As2Cu2U (No. 164), Pt-for-Cu substitution (Pt_Cu), 1 out of 12 by DFT (PBEsol) -> mean density of states in a window of roughly ±0.4 eV centred on E_F 1.057 states/eV per atom, spin polarization P close to the Fermi level 84.64 %, cell spin magnetic moment 11.01 Bohr magnetons, maximum atom-resolved spin moment 1.780 Bohr magnetons
La2Y4Sn3O2 (I4/mmm) by DFT (PBEsol) -> mean density of states in a window of roughly ±0.4 eV centred on E_F 0.543 states/eV per atom, shear modulus (VRH average) 42.73 GPa, Young's modulus (Voigt–Reuss–Hill average) 107.9 GPa, elastic constant C11 135.9 GPa, elastic constant C12 67.00 GPa, elastic constant C13 36.08 GPa
B2GeMn5 (No. 69), S-for-B substitution (S_B), 1 out of 8 by r2SCAN+rVV10 -> mean density of states in a window of roughly ±0.4 eV centred on E_F 0.541 states/eV per atom, maximum atom-resolved spin moment 2.918 Bohr magnetons
AuCa5Pd4 (No. 123), neutral Ca vacancy (V_Ca) (site 2 of 3), calculated in a cell of 40 atoms by r2SCAN meta-GGA -> mean density of states in a window of roughly ±0.4 eV centred on E_F 0.348 states/eV per atom
TaSn3S7Se (P3m1), neutral Se-on-S antisite (site 7 of 7), 36-atom cell by r2SCAN+D3(BJ) -> mean density of states in a window of roughly ±0.4 eV centred on E_F 0.186 states/eV per atom
Al3Au2HfPtZr2 (No. 38), Ni-for-Au substitution (Ni_Au), 1 out of 8 by DFT (PBEsol) -> mean density of states in a window of roughly ±0.4 eV centred on E_F 0.469 states/eV per atom
RhRu3Y4 (No. 123), neutral Ru vacancy (V_Ru) (site 1 of 3), calculated in a cell of 32 atoms by HSE06 hybrid DFT -> mean density of states in a window of roughly ±0.4 eV centred on E_F 0.512 states/eV per atom
Hf3N8VZr4 (No. 166), neutral vanadium-on-Zr antisite defect (site 2 of 2), calculated in a cell of 32 atoms by SOGGA -> mean density of states in a window of roughly ±0.4 eV centred on E_F 0.365 states/eV per atom, spin polarization P close to the Fermi level 12.30 %, cell spin magnetic moment 5.211 Bohr magnetons, maximum atom-resolved spin moment 1.687 Bohr magnetons
Mo5Nb4 (No. 139), Zr-for-Nb substitution (Zr_Nb), 1 out of 12 by HSE06 hybrid DFT -> mean density of states in a window of roughly ±0.4 eV centred on E_F 0.515 states/eV per atom
CrPPd5 (No. 123), neutral P-on-Cr antisite defect (P_Cr), calculated in a cell of 28 atoms by DFT (PBEsol) -> mean density of states in a window of roughly ±0.4 eV centred on E_F 0.614 states/eV per atom, spin polarization P close to the Fermi level 61.10 %, cell spin magnetic moment 10.99 Bohr magnetons, maximum atom-resolved spin moment 3.230 Bohr magnetons
Co3Cu (No. 123), neutral Co vacancy (V_Co) (next to 12 Co), calculated in a cell of 32 atoms by DFT (PBEsol) -> mean density of states in a window of roughly ±0.4 eV centred on E_F 1.121 states/eV per atom, spin polarization P close to the Fermi level -65.69 %, cell spin magnetic moment 37.19 Bohr magnetons, maximum atom-resolved spin moment 1.709 Bohr magnetons
Ru2SnU2 (No. 127), Bi-for-Sn substitution (Bi_Sn), 1 out of 6 by LDA+SOC -> mean density of states in a window of roughly ±0.4 eV centred on E_F 1.834 states/eV per atom
AlIn2Sr2 (No. 12) by SOGGA11 -> mean density of states in a window of roughly ±0.4 eV centred on E_F 0.477 states/eV per atom
AgAl3Ta2 (No. 194), neutral Al-on-Ag antisite defect (Al_Ag), calculated in a cell of 36 atoms by DFT (PBEsol) -> mean density of states in a window of roughly ±0.4 eV centred on E_F 0.303 states/eV per atom
Ag3GaBi3S8 (R-3m) by r2SCAN+D3(BJ)+SOC -> mean density of states in a window of roughly ±0.4 eV centred on E_F 0.266 states/eV per atom
Hf2Pt9Ga (P4/mmm) by rMGGAC -> mean density of states in a window of roughly ±0.4 eV centred on E_F 0.363 states/eV per atom